Calculated properties

* Pt3Ag5 (R-3m): EAM (force field) atomic volume 16 Å³ per atom
* Mg2Mn3S2Te3 (R3m): r2SCAN meta-GGA atomic volume 28 Å³ per atom